DFT results

Compound & Case & Method & Remark & Result \\
\hline
In$_{0.6875}$Al$_{0.3125}$As$_{0.375}$Sb$_{0.625}$/In$_{0.9375}$Ga$_{0.0625}$As$_{0.5}$Sb$_{0.5}$, strained to InAs (001) & - & HSE06 with spin–orbit coupling & - & conduction band offset of In$_{0.9375}$Ga$_{0.0625}$As$_{0.5}$Sb$_{0.5}$ with respect to In$_{0.6875}$Al$_{0.3125}$As$_{0.375}$Sb$_{0.625}$ -0.454 eV; valence band offset of In$_{0.6875}$Al$_{0.3125}$As$_{0.375}$Sb$_{0.625}$ with respect to In$_{0.9375}$Ga$_{0.0625}$As$_{0.5}$Sb$_{0.5}$ -0.065 eV; calculated band gap E$_g$ of In$_{0.6875}$Al$_{0.3125}$As$_{0.375}$Sb$_{0.625}$ 0.602 eV; calculated band gap E$_g$ of In$_{0.9375}$Ga$_{0.0625}$As$_{0.5}$Sb$_{0.5}$ 0.083 eV \\
substitutional Al on the Ge site at the GeO$_2$/Ge(001) interface & at a coverage of 1.55 × 10¹⁴ atoms cm⁻² & r2SCAN & a nearly equal site gives another shift; a lone dopant may differ; an idealized interface; this method failed its lab check & segregation energy relative to bulk germanium -2.78 eV \\